amorphous In-Zn oxide (In:Zn = 1:5), In atom (bonded to 5 O; 3.69 Å from the defect) at an O vacancy holding one H (charge +1; as H on metal; the missing O was bonded to 4 Zn; nearest metals Zn at 1.9 Å, Zn at 2.0 Å, Zn at 2.1 Å, Zn at 2.1 Å and Zn at 3.5 Å) by HSE06 on r²SCAN geometries (remark: such values missed their lab check, which had only other elements; a learned potential made the glass) => C_Q (e²qQ/h) of ¹¹⁵In 252 MHz
SiH3CH3 on the Si-terminated tetragonal MoSi2(112) surface at an initial I coverage of 5.6 atoms/nm², lateral cell area: 1.24 nm² by r²SCAN+rVV10//rev-vdW-DF2 (remark: the same calculation in rev-vdW-DF2 missed its lab check on clean surfaces; the surface itself rearranges; the search may have missed a lower arrangement of the layer) => Ead (negative = bound) -0.32 eV, change in adsorbate binding energy from the clean surface (positive = weakened, negative = strengthened) 0.00 eV